{"formula": "Ba8HfSn7O24", "sg": "R-3m, no. 166", "xc": "DFT (r2SCAN)", "ΔEf [eV per atom]": -2.6}
{"formula": "Li4CuCl5", "sg": "I4/mmm, no. 139", "xc": "r2SCAN+rVV10, averaged at 300 K", "average hole effective mass [m_e]": 0.99}
{"formula": "BaCdSbH", "sg": "P-3m1, no. 164", "xc": "G0W0 with spin-orbit coupling", "theoretical band gap [eV]": 1.3}
{"formula": "CuGaGeSiAs4", "sg": "I-4, no. 82", "xc": "hybrid DFT (HSE06)", "theoretical band gap [eV]": 1.1}